Calculated properties

Compound, Space group, Case, Theory, Remark, ¹⁸³W isotropic hyperfine coupling constant [MHz]
HfZrO4, Pc, "W on Hf's site, polar orthorhombic phase, Hf and Zr in alternate (001) planes, charge -2, spin 1, about C1 symmetry, nucleus: W with 6 O at 2.07 to 2.28 Å and 1 Zr at 2.87 Å, part of the defect and with the most spin", PBEsol on HSE06 geometries, "transition-metal guests' couplings missed their lab check; this charge is never the stable one; much of the isotropic part may be the PAW potential's error; the PAW potential made test molecules' isotropic parts too large; the orbital term is left out, and may be large; the isotropic part lacks core polarization", -83.4